First-principles data

TiSSe (space group R3m); LDA (remark: doubtful); density of states within about 0.2 eV of the Fermi energy: 0.387 states/eV per atom
ZrTiO<sub>4</sub> (space group P-4m2), external pressure of 6 GPa; PBE (remark: doubtful); electron effective mass m*: 1.00 m0